DFT results

PBEsol on r2SCAN geometries gives Li migration by the vacancy mechanism in Ti2N in P42/mnm (on Ti's site, paired with a vacancy of Ti) (remark: not checked against measurements) a vacancy–solute binding energy, positive for attraction of 0.26 eV. PBEsol on r2SCAN geometries gives Cu migration by the vacancy mechanism in ZrC in Fm-3m (on Zr's site, paired with a vacancy of Zr) (remark: not checked against measurements) a vacancy–solute binding energy, positive for attraction of 3.97 eV. optB86b-vdW on r2SCAN geometries predicts that Si diffusing by the vacancy mechanism in Ti2CN in No. 141 (atomically ordered alloy, impurity substituting for titanium and paired with a vacant titanium site) (remark: not checked against measurements) has a vacancy–solute binding energy, positive for attraction of 0.32 eV. RPBE on r2SCAN geometries predicts that Al diffusing by the vacancy mechanism in HfN in No. 225 (on the N sublattice, in a pair with one N vacancy) (remark: not checked against measurements) has a vacancy–solute binding energy, positive for attraction of 0.26 eV. PBEsol on r2SCAN geometries predicts that Ni diffusing by the vacancy mechanism in Ta4N3 in No. 139 (atomically ordered alloy, impurity substituting for tantalum and paired with a vacant tantalum site) (remark: not checked against measurements) has a vacancy–solute binding energy, positive for attraction of 0.41 eV. optB86b-vdW on r2SCAN geometries predicts that W diffusing by the vacancy mechanism in MoSi2 in No. 139 (on the Mo sublattice, in a pair with one Mo vacancy) (remark: not checked against measurements; may not be converged with the cell's size; a structure wasn't relaxed in its final electronic state) has a vacancy–solute binding energy, positive for attraction of 0.04 eV. optB86b-vdW on r2SCAN geometries gives Ni diffusing by the vacancy mechanism in TiC in No. 225 (on the C sublattice, in a pair with one C vacancy) (remark: not checked against measurements) a vacancy–solute binding energy, positive for attraction of 0.05 eV. optB86b-vdW on r2SCAN geometries gives Ag diffusing by the vacancy mechanism in Ta2C in No. 164 (on the Ta sublattice, in a pair with one Ta vacancy) (remark: not checked against measurements) a vacancy–solute binding energy, positive for attraction of 0.99 eV. RPBE on r2SCAN geometries gives Ru migration by the vacancy mechanism in TiN in Fm-3m (on Ti's site, paired with a vacancy of Ti) (remark: not checked against measurements) a vacancy–solute binding energy, positive for attraction of 0.29 eV. DFT-r2SCAN predicts that Co diffusing by the vacancy mechanism in TaC in No. 225 (on the C sublattice, in a pair with one C vacancy) (remark: not checked against measurements) has a vacancy–solute binding energy, positive for attraction of 0.09 eV. optB86b-vdW on r2SCAN geometries gives Co diffusing by the vacancy mechanism in Mo2C in No. 60 (replacing molybdenum, paired with a molybdenum vacancy, with a < c < b) (remark: not checked against measurements) a vacancy–solute binding energy, positive for attraction of 0.41 eV. optB86b-vdW on r2SCAN geometries gives Mg diffusing by the vacancy mechanism in CuAl2 in No. 140 (on the Al sublattice, in a pair with one Al vacancy) (remark: not checked against measurements) a vacancy–solute binding energy, positive for attraction of 0.52 eV. DFT-r2SCAN predicts that Ag diffusing by the vacancy mechanism in TiAl3 in No. 139 (on the Al sublattice, in a pair with one Al vacancy) (remark: not checked against measurements; the host rearranges differently round the pair and the lone vacancy) has a vacancy–solute binding energy, positive for attraction of 0.32 eV. DFT-r2SCAN gives Au migration by the vacancy mechanism in Mo2N in I41/amd (on Mo's site, paired with a vacancy of Mo) (remark: not checked against measurements; the host's order may not be its lowest; the perfect host can distort, which makes this less sure; may not be converged with the cell's size) a vacancy–solute binding energy, positive for attraction of 0.72 eV. optB86b-vdW on r2SCAN geometries gives Li diffusing by the vacancy mechanism in RuAl in No. 221 (on the Al sublattice, in a pair with one Al vacancy) (remark: not checked against measurements; a structure wasn't relaxed in its final electronic state; the vacancy wasn't relaxed in its final electronic state) a vacancy–solute binding energy, positive for attraction of 0.26 eV. DFT-r2SCAN predicts that Sn diffusing by the vacancy mechanism in ZrN in No. 225 (on the N sublattice, in a pair with one N vacancy) (remark: not checked against measurements) has a vacancy–solute binding energy, positive for attraction of 0.22 eV. DFT-r2SCAN predicts that W migration by the vacancy mechanism in NiAl in Pm-3m (on Al's site, paired with a vacancy of Al) (remark: not checked against measurements) has a vacancy–solute binding energy, positive for attraction of 0.35 eV. RPBE on r2SCAN geometries predicts that Li migration by the vacancy mechanism in Ta2N in P-31m (on Ta's site, paired with a vacancy of Ta) (remark: not checked against measurements) has a vacancy–solute binding energy, positive for attraction of 0.23 eV. RPBE on r2SCAN geometries gives Cu diffusing by the vacancy mechanism in HfC in No. 225 (on the Hf sublattice, in a pair with one Hf vacancy) (remark: not checked against measurements) a vacancy–solute binding energy, positive for attraction of 2.87 eV. PBEsol on r2SCAN geometries predicts that Au diffusing by the vacancy mechanism in WSi2 in No. 139 (on the Si sublattice, in a pair with one Si vacancy) (remark: not checked against measurements; may not be converged with the cell's size) has a vacancy–solute binding energy, positive for attraction of -0.19 eV. RPBE on r2SCAN geometries gives Ru diffusing by the vacancy mechanism in Ta2AlC in No. 194 (on the Al sublattice, in a pair with one Al vacancy) (remark: not checked against measurements; the host rearranges differently round the pair and the lone vacancy) a vacancy–solute binding energy, positive for attraction of -0.06 eV. PBEsol on r2SCAN geometries gives Co diffusing by the vacancy mechanism in Ti5Si3 in No. 193 (on the Ti sublattice, in a pair with one Ti vacancy) (remark: not checked against measurements) a vacancy–solute binding energy, positive for attraction of 0.07 eV. DFT-r2SCAN predicts that Ni diffusing by the vacancy mechanism in CoSi2 in No. 225 (on the Co sublattice, in a pair with one Co vacancy) (remark: not checked against measurements) has a vacancy–solute binding energy, positive for attraction of -0.01 eV. optB86b-vdW on r2SCAN geometries predicts that Al diffusing by the vacancy mechanism in VN in No. 187 (substituting for V, as a complex with a vacant V site) (remark: not checked against measurements; a structure wasn't relaxed in its final electronic state) has a vacancy–solute binding energy, positive for attraction of 0.53 eV. DFT-r2SCAN gives Cu diffusing by the vacancy mechanism in Ti3SiC2 in No. 194 (on the Si sublattice, in a pair with one Si vacancy) (remark: not checked against measurements) a vacancy–solute binding energy, positive for attraction of -0.02 eV. RPBE on r2SCAN geometries gives Ni diffusing by the vacancy mechanism in Nb2N in No. 162 (on the Nb sublattice, in a pair with one Nb vacancy) (remark: not checked against measurements) a vacancy–solute binding energy, positive for attraction of 0.38 eV. PBEsol on r2SCAN geometries predicts that Ta diffusing by the vacancy mechanism in W2N in No. 141 (on the W sublattice, in a pair with one W vacancy) (remark: not checked against measurements; may be off by 1 eV or more, as the host rearranges round the W vacancy; the host's order may not be its lowest) has a vacancy–solute binding energy, positive for attraction of 0.73 eV. optB86b-vdW on r2SCAN geometries predicts that Mo migration by the vacancy mechanism in Al3Sc in Pm-3m (on Al's site, paired with a vacancy of Al) (remark: not checked against measurements) has a vacancy–solute binding energy, positive for attraction of 0.10 eV. PBEsol on r2SCAN geometries gives Co diffusing by the vacancy mechanism in NiSi in No. 62 (Si-site species + V_Si pair, cell setting with b < a < c) (remark: not checked against measurements) a vacancy–solute binding energy, positive for attraction of -0.15 eV. optB86b-vdW on r2SCAN geometries predicts that Ag migration by the vacancy mechanism in TaN in P-6m2 (on N's site, paired with a vacancy of N) (remark: not checked against measurements; may not be converged with the cell's size; the host rearranges differently round the pair and the lone vacancy) has a vacancy–solute binding energy, positive for attraction of 1.03 eV. optB86b-vdW on r2SCAN geometries gives Mo diffusing by the vacancy mechanism in NbC in No. 225 (on the Nb sublattice, in a pair with one Nb vacancy) (remark: not checked against measurements) a vacancy–solute binding energy, positive for attraction of 0.12 eV. optB86b-vdW on r2SCAN geometries gives Cu diffusing by the vacancy mechanism in V2N in No. 162 (substituting for V, as a complex with a vacant V site) (remark: not checked against measurements) a vacancy–solute binding energy, positive for attraction of 0.31 eV.